When the reaction Si-N + HF → Si-F + H-N of one molecule with one Si-N bond in hydrogenated amorphous silicon carbonitride (SiCN:H) with 39% H (modelled as Si36N22C28H54) (at one 1.72 Å bond picked as typical, with the attacked Si bonded to 3 N and 1 C, and the leaving N to 1 H and 2 Si at angles of 118° and 128° to the bond) is calculated with transition-state theory on r²SCAN+rVV10 (remark: not checked against measurements; the glass is a bond-switching model; other bonds change too; the highest of 3 saddles; rough, as the saddle's unstable mode wasn't resolved; a higher saddle may lie on the way; no tunnelling or back reaction), the lg A at 25 °C (prefactor A in s⁻¹, incl. ZPVE contribution) is 10.3, the log10 rate coefficient (s⁻¹, molecule already at the bond, 400 °C) is 3.1, the common logarithm of the rate per bond in s⁻¹ at sorption equilibrium with 1 bar of gas at 400 °C is -0.6, the lg A at 400 °C (prefactor A in s⁻¹, incl. ZPVE contribution) is 10.7, the log10 rate coefficient (s⁻¹, molecule already at the bond, 900 °C) is 6.4 and the common logarithm of the rate per bond in s⁻¹ at sorption equilibrium with 1 bar of gas at 900 °C is 1.7. When the reaction Si-CH3 + H2O → Si-OH + CH4 of one molecule with one Si-CH3 bond in porous organosilica glass (SiCOH) with Me/Si = 2/3 (simulation cell: Si₂₇C₁₈O₄₅H₅₄) (at one 1.84 Å bond picked as typical, with the attacked Si bonded to 3 O and 1 C, and the leaving C to 3 H and 1 Si at angles of 111°, 111° and 111° to the bond) is calculated with transition-state theory on r²SCAN+rVV10 (remark: not checked against measurements; the glass is a bond-switching model; no tunnelling or back reaction), the lg A at 25 °C (prefactor A in s⁻¹, incl. ZPVE contribution) is 13.8, the log10 rate coefficient (s⁻¹, molecule already at the bond, 400 °C) is -4.6, the common logarithm of the rate per bond in s⁻¹ at sorption equilibrium with 1 bar of gas at 400 °C is -8.4, the lg A at 400 °C (prefactor A in s⁻¹, incl. ZPVE contribution) is 12.6, the log10 rate coefficient (s⁻¹, molecule already at the bond, 900 °C) is 2.4 and the common logarithm of the rate per bond in s⁻¹ at sorption equilibrium with 1 bar of gas at 900 °C is -2.5. We ran transition-state theory on r²SCAN+rVV10 on the reaction Si-O + HCl → Si-Cl + H-O of one molecule with one Si-O bond in OSG (SiCOH) with a Si-CH₂-Si to Si-O-Si ratio of 1:3 (Si₃₂C₁₆O₄₈H₃₂ cell) (at one 1.63 Å bond picked for a low product, with the attacked Si bonded to 3 O and 1 C, and the leaving O to 2 Si at an angle of 148° to the bond) (remark: not checked against measurements; the glass is a bond-switching model; rough, as the saddle's unstable mode wasn't resolved; no tunnelling or back reaction) and found that its lg A at 900 °C (prefactor A in s⁻¹, incl. ZPVE contribution) is 11.6. When the reaction Si-C + H2 → Si-H + H-C of one molecule with one Si-C bond in hydrogenated a-SiC containing 42 atom % H (Si₄₀C₄₄H₆₀ supercell) (at one 2.1 Å bond picked for a low product, with the attacked Si bonded to 4 C, and the leaving C to 4 Si at angles of 98°, 109° and 128° to the bond) is calculated with transition-state theory on r²SCAN+rVV10 (remark: not checked against measurements; the glass is a bond-switching model; other bonds change too; no tunnelling or back reaction), the lg A at 900 °C (prefactor A in s⁻¹, incl. ZPVE contribution) is 12.1.